Computed values

Compound & Space group & System & measured & Functional & Remark & Result \\
\hline
LiLuTe₂ & R3̄m, No. 166 & - & - & GGA-PBEsol & - & electron effective mass 0.35 electron masses \\
Rb₂CaI₃Cl & Immm, No. 71 & - & - & GGA-PBEsol & - & mean electronic relative permittivity 3.097; long-wavelength refractive index (mean over directions) 1.760 \\
Nb₃Ta₂Mo₄ & P3̄m1, No. 164 & - & - & r²SCAN & - & volume 16.8 Å³ per atom \\
MoSi2-type FeAl₂ & I4/mmm, No. 139 & - & FeAl2 (P-1): formation enthalpy -81.46 kJ/mol, or -0.2814 eV/atom (298 K) & r²SCAN & - & formation energy -0.27 eV per atom \\
Ba₂LaNbO₆ & C2/m, No. 12 & under uniaxial strain of +2% in the [010] direction, other dimensions fixed & - & vdW-DF-C09 & - & calculated smallest direct gap 3.103 eV \\
Ti₂GaB₆ & R3̄m, No. 166 & - & - & PBEsol+DMFT & - & largest lasting moment of a d shell in the paramagnet 0.034 μB; largest instantaneous moment of a d shell 1.566 μB; mass enhancement of the quasiparticles 1.095 \\
BaMgSe₂ & Cmcm, No. 63 & - & - & LDA & - & electron effective mass 0.42 electron masses \\
CrAuTe₄ & P2/m, No. 10 & - & - & GGA-PBEsol & not the ground state & volume 26.1 Å³ per atom \\
CdGeAsSb & Cc, No. 9 & - & - & PBE0-1/3 & - & volume 27.8 Å³ per atom \\
Al2Pt & I4/mcm & on the lattice of Al2Cu & unstrained Al2Pt (Fm-3m): band gap 0 eV (a metal, no gap) & HSE & - & calculated band gap 0.00 eV \\
RhAg₃Zn₄ & P4/mmm, No. 123 & - & - & SevenNet-l3i5 (machine-learned potential) & - & elastic constant C11 106.3 GPa; elastic constant C12 108.4 GPa; elastic constant C13 104.3 GPa; elastic constant C33 106.7 GPa; elastic constant C44 26.30 GPa \\
Ti3TeSe & Cmcm & - & - & LDA & doubtful: it includes the strain energy of another functional's geometry & energy of mixing from Ti3Te2 and Ti3Se2 in the I4/mmm structure 8.157 meV/atom \\